Crystal  Space group  Method  Formation energy [eV/atom]
RbSnH<sub>2</sub> (rubidium tin hydride)  C2  GGA-PBEsol  -0.1